bare Co(0001) surface, ordered monolayer of the sulfonic acid C12H26O3S (R-SO3H → RSO3* + ½ H2, R = dodecyl), 3.17 molecules per nm², 1 per cell / rev-vdW-DF2 / tail gauche bond count 0 per cell / average number of bonds between adsorbate and surface, N_b 2 per molecule / average O(molecule)–Co(surface) bond distance 2.00 angstrom
bare W(110) surface, ordered monolayer of the sulfonic acid C8H18O3S (R-SO3H → RSO3* + ½ H2, R = octyl), 4.72 molecules per nm², 1 per cell / rev-vdW-DF2 / tail gauche bond count 0 per cell / average number of bonds between adsorbate and surface, N_b 3 per molecule / average O(molecule)–W(surface) bond distance 2.24 angstrom
bare (-111)-oriented monoclinic HfO2 surface, ordered monolayer of the amine C12H27N (R-NH2 → RNH2*, R = dodecyl), 4.58 molecules per nm², 2 per cell / rev-vdW-DF2 / tail gauche bond count 0 per cell / average number of bonds between adsorbate and surface, N_b 1 per molecule / average N(molecule)–Hf(surface) bond distance 2.42 angstrom
bare anatase TiO2(101), ordered monolayer of the phosphonic acid C4H11O3P (R-PO(OH)2 → RPO3H* + H*, R = butyl, H* on a surface anion), 5.17 molecules per nm², 2 per cell / rev-vdW-DF2 (remark: protons moved, so the layer isn't quite the equation's product) / tail gauche bond count 0 per cell / average number of bonds between adsorbate and surface, N_b 1 per molecule / average O(molecule)–Ti(surface) bond distance 2.06 angstrom
silanol-terminated alpha-quartz SiO2(0001) (9.7 OH nm⁻², all geminal), ordered monolayer of the silanetriol C12H28O3Si (O-H* + R-Si(OH)3 → O-Si(OH)2R* + H2O, R = dodecyl), 3.25 molecules per nm², 2 per cell / rev-vdW-DF2 (remark: the silanes aren't cross-linked) / tail gauche bond count 1 per cell / average number of bonds between adsorbate and surface, N_b 1 per molecule / average Si(molecule)–O(surface) bond distance 1.69 angstrom
bare Cu(111) surface, ordered monolayer of the carboxylic acid C9H18O2 (R-COOH → RCOO* + ½ H2, R = octyl), 3.64 molecules per nm², 1 per cell / rev-vdW-DF2 / tail gauche bond count 0 per cell / average number of bonds between adsorbate and surface, N_b 2 per molecule / average O(molecule)–Cu(surface) bond distance 2.00 angstrom
bare Ta(110) surface, ordered monolayer of the carboxylic acid C5H10O2 (R-COOH → RCOO* + ½ H2, R = butyl), 5.21 molecules per nm², 2 per cell / rev-vdW-DF2 (remark: a carboxylate has bent over, and binds through its carbon too) / tail gauche bond count 0 per cell / average number of bonds between adsorbate and surface, N_b 5.5 per molecule / average O(molecule)–Ta(surface) bond distance 2.21 angstrom / average C(molecule)–Ta(surface) bond distance 2.51 angstrom
bare (-111)-oriented monoclinic ZrO2 surface, ordered monolayer of the sulfonic acid C18H38O3S (R-SO3H → RSO3* + H*, R = octadecyl, H* on a surface anion), 2.25 molecules per nm², 1 per cell / rev-vdW-DF2 / tail gauche bond count 0 per cell / average number of bonds between adsorbate and surface, N_b 2 per molecule / average O(molecule)–Zr(surface) bond distance 2.25 angstrom
bare Mo(110) surface, ordered monolayer of the phosphonic acid C4H11O3P (R-PO(OH)2 → RPO3H* + ½ H2, R = butyl), 4.77 molecules per nm², 1 per cell / rev-vdW-DF2 / tail gauche bond count 0 per cell / average number of bonds between adsorbate and surface, N_b 3 per molecule / average O(molecule)–Mo(surface) bond distance 2.26 angstrom